LDA (VWN) predicts that Rb₃LuSc₂Po₆ (#12) (remark: doubtful) has an electron effective mass of 0.61 m_0. BEEF-vdW predicts that Sr3Lu4O9 (R32) has an electron effective mass of 0.44 m_0. GGA-PBEsol gives RbK₂P (#225) an electron effective mass of 0.15 m_0. r²SCAN predicts that YScAl₂N₄ (#160) has an electron effective mass of 0.35 m_0. r²SCAN predicts that a sheet of W2S2SeTe (Cm) (1 layer) has an electron effective mass of 0.42 m_0. GGA-PBEsol gives HgIn2PbI4 (C2/m) an electron effective mass of 0.25 m_0. r²SCAN gives a two-dimensional crystal of ordered W₀.₅Mo₀.₅Te₂ (#35) (3 layers) (remark: doubtful) an electron effective mass of 0.41 m_0. SG4 predicts that Rb₂MgFeH₆ (#164) has an electron effective mass of 1.52 m_0. GGA-PBEsol gives Rb₅CuSb₂ (#166) an electron effective mass of 0.18 m_0. HISS predicts that ZrSn₂S₄Se₂ (#12) has an electron effective mass of 0.72 m_0. GGA-PBEsol gives MgMnBr₆ (#2) (remark: doubtful: it relaxed to a cell whose proportions differ from the given one's by over 8%) an electron effective mass of 1.27 m_0. PBEsol+D3(BJ) predicts that Cs₃Ag₃P₂ (#166) has an electron effective mass of 0.45 m_0. GGA-PBEsol gives ordered Ba₀.₇₅Ca₀.₂₅Se (#65) (remark: doubtful) an electron effective mass of 0.40 m_0. N12 predicts that Be4CdTe5 (I-4m2) has an electron effective mass of 0.38 m_0. GGA-PBEsol gives YTaN₂O (#62) an electron effective mass of 0.30 m_0. r²SCAN predicts that ordered Sr₀.₅Ca₁.₅GeO₄ (#38) has an electron effective mass of 0.43 m_0. HSE03+SOC gives a two-dimensional crystal of HfTeSe₄ (#12) (2 layers) (remark: doubtful) an electron effective mass of 0.16 m_0. HLE17 predicts that PtSnMoS6 (P312) (remark: doubtful: the gap is so narrow that the bands may be inverted) has an electron effective mass of 0.88 m_0. HSE predicts that Sr₃TaN₃ (#63) has an electron effective mass of 0.75 m_0. r2SCAN+D3(BJ)-ATM+SOC predicts that ordered InSe₀.₅S₀.₅ (#186) has an electron effective mass of 0.15 m_0. rev-vdW-DF2 predicts that ZrTiSnS₆ (#1) has an electron effective mass of 0.72 m_0. TASK gives MgCdZnHgS4 (I-4) an electron effective mass of 0.26 m_0. r²SCAN gives K3F2Br (Immm) an electron effective mass of 0.48 m_0. SG4 predicts that a two-dimensional crystal of SnTeS₄ (#12) (1 layer) has an electron effective mass of 0.41 m_0. N12 gives ordered MgHf₀.₂₅Zr₀.₂₅Ti₀.₅O₃ (#146) (remark: doubtful) an electron effective mass of 5.23 m_0. N12 gives Mg2Zn3S4Te (R3m) an electron effective mass of 0.20 m_0. r²SCAN predicts that Cu₂CdGeSe₃S (#8) has an electron effective mass of 0.06 m_0. r²SCAN predicts that Ca₃MgGe₈O₂₀ (#6) has an electron effective mass of 0.32 m_0. HSE06+D3(BJ) predicts that a sheet of V2O5 (P21/c) (1 layer) has an electron effective mass of 0.79 m_0. PBEsol+D3(BJ) predicts that Mg₂Al₂Se₃Te₂ (#164) has an electron effective mass of 0.29 m_0. GGA-PBEsol predicts that ordered Cs₀.₂₅K₀.₇₅NaSe₀.₅Te₀.₅ (#107) has an electron effective mass of 0.23 m_0. r²SCAN gives ordered In₀.₈Ga₀.₂P₀.₈As₀.₂ (#119) an electron effective mass of 0.08 m_0.